First-principles data

crystal; space group; case; theory; remark; substitution energy [eV]
Ag3 Au3 Ga1; P63/m; substitutional Pb impurity at the Ga site, 1 of 4 replaced; DFT (PBEsol); -; 0.75
Al1 Ga1 Mg1 O4; C2/m; substitutional Cd impurity at the Ga site, 1 of 6 replaced; DFT (r2SCAN); -; 4.65
Zr3AlC2 MAX phase; -; substitutional Y impurity at the Zr site (6-fold site), 1 of 18 replaced; hybrid DFT (HSE06); -; 1.66
B2 CoGa; Pm-3m; Be substituting for Co, 1 in 16; DFT (PBEsol); -; 1.20
Cu1 La3; Pnma; substitutional K impurity at the La site (15-fold site), 1 of 24 replaced; WC; doubtful: it includes the strain energy of another functional's geometry; 1.42
Ge1 La2 Ni2 Si1; P-6m2; substitutional Pt impurity at the Ni site (next to 3 Ge), 1 of 8 replaced; DFT (r2SCAN); -; -1.24
Bi2 I2 S1 Te1; -; substitutional Se impurity at the I site (site 2 of 2) in a sheet, 1 of 12 replaced; vdW-DF-cx; doubtful: it includes the strain energy of another functional's geometry; 1.59
Ir1 Rh2 Ti3; P4/mmm; substitutional Mn impurity at the Ti site (next to 4 Ir, 4 Rh and 4 Ti), 1 of 12 replaced; DFT (PBEsol); -; 1.06
wurtzite BP; P63mc; substitutional Cr impurity at the B site, 1 of 36 replaced; r2SCAN+rVV10; -; 3.90
Ba2 Ca1 O6 Re1; Fm-3m; substitutional Rb impurity at the Ba site, 1 of 8 replaced; OFR2; doubtful: it includes the strain energy of another functional's geometry; 2.12
ordered Ge0.9Si0.1; I-4; substitutional Sn impurity at the Si site, 1 of 4 replaced; PET-OMAD-S (machine-learned potential); -; 0.22
B8 AlAs; -; substitutional Na impurity at the Al site, 1 of 18 replaced; BEEF-vdW; doubtful: it includes the strain energy of another functional's geometry; 0.86